DFT results

Ta2Hf2CN3 (Pmmm); HSE (remark: doubtful: it includes the strain energy of another functional's geometry); E_f -1.28 eV per atom
AgGa2AsTe2 (I-4m2); DFT-LDA; E_f -0.22 eV per atom
ZnNiH3 (Pm-3m); r²SCAN+rVV10; E_f 0.22 eV per atom
CuBaAs (P-6m2); GGA-PBEsol; E_f -0.77 eV per atom
GaZn2Zr (I4/mmm); r²SCAN+SOC; E_f -0.24 eV per atom
Ga3AlAsSbP2 (Pmm2); GGA-PBEsol; E_f -0.30 eV per atom
TiAg2 (P4/nmm); OFR2 (remark: doubtful: it includes the strain energy of another functional's geometry); E_f -0.03 eV per atom
VNbSc2O7 (Cm); GGA-PBEsol; E_f -3.00 eV per atom
Ga5AlNi2Ru4 (I4mm); GGA-PBEsol; E_f -0.41 eV per atom
PtIrW2 (P4/mmm); r²SCAN+SOC; E_f -0.23 eV per atom
Zn2MgS3 (P-3m1); GGA-PBEsol; E_f -0.85 eV per atom
SiGe3S4Se4 (P1); r²SCAN+D3(BJ); E_f -0.45 eV per atom